Computed values

With LDA, we obtain for S6 Si3 Sn1 (R3) an enthalpy of formation of -0.61 eV/atom.